Simulation summary

compound  space group  system  theory  remark  result
GaN  -  H hopping between interstitial positions, path: the lowest for long-range travel within one plane, charge +1  PBEsol  not checked against measurements  migration barrier 0.80 eV
Re_i in amorphous Ti37Al27C36  -  relaxed from the largest voids, site-averaged  r²SCAN  a learned potential made the glass  magnetic moment of Re (at the easiest hop's saddle) 0.0 μB; distance from Re to its nearest atom (at the easiest hop's saddle) 2.33 Å
Si2N2O  Cmc21  P on Si's site next to interstitial H, charge +1, spin 1/2, about C1 symmetry, nucleus: Si with 1 O at 1.61 Å and 3 N at 1.71 to 1.78 Å, 2.88 Å from the atom with the most spin  DD-PBE0 on HSE06 geometries  this charge is never the stable one  net spin on the atom (in its Voronoi cell) -0.001 electrons
Ru  P6_3/mmc  Cl–vacancy complex, chlorine with 9 Ru in its first coordination shell  r²SCAN  not checked against measurements; the small cell strains the interstitial, raising its energy  binding energy of interstitial Cl to the vacancy (positive if they attract, without zero-point energy) 5.97 eV; binding energy of interstitial Cl to the vacancy (positive if they attract, with zero-point energy) 6.01 eV